Computed values

* ordered Zr$_{0.5}$Ti$_{0.5}$O$_2$(110) surface [C2/m], 3.6 Å film: PBEsol electron affinity 3.9 eV